Calculated properties

According to HSE06 at r2SCAN's lattice, an O–vacancy defect pair (ON–VB) in BN (F$\bar{4}$3m, no. 216) (C3v-symmetric defect, net charge -2) has an average distance between the defect O atom and 3 neighboring B atoms of 1.517 Å.